Computed values

| compound | space group | functional | E_form [eV atom⁻¹] |
|---|---|---|---|
| RbTlAg2Cl6 | R3 | r2SCAN+rVV10 | -1.1 |
| γ-gallium | - | r²SCAN | 0.1 |
| Y₄RuSb | C2/c, monoclinic | r²SCAN | -0.6 |
| Na₄La₃YTe₈ | R3̄m, rhombohedral | r2SCAN+rVV10 | -1.6 |
| Zr7Rh2Pt2 | Imm2 | r²SCAN | -0.7 |
| La₈NiAl₂ | C2/m, monoclinic | r²SCAN | -0.2 |
| Ca₂LaNi₄Al₂ | C2/m, monoclinic | r²SCAN | -0.4 |
| SrSb₂Te₄ | Cmcm, orthorhombic | r2SCAN+rVV10 | -0.6 |
| KSiSe₃ | P1̄, triclinic | r2SCAN+rVV10 | -0.8 |
| YAuIn₂ | I4/mmm, tetragonal | r²SCAN | -0.6 |
| K₃NaNp₂Te₆ | C2/m, monoclinic | r2SCAN+rVV10 | -1.3 |
| Y₂Ga₇ | P3̄m1, trigonal | r²SCAN | -0.5 |
| K2BaCd2Te4 | C2/m | r2SCAN+rVV10 | -1.1 |
| Rb2Bi2USe6 | C2/m | r2SCAN+rVV10 | -1.1 |
| Co2Ge3 | C2/c | r²SCAN | 0.0 |
| KBiCl₄ | C2/c, monoclinic | r2SCAN+rVV10 | -1.6 |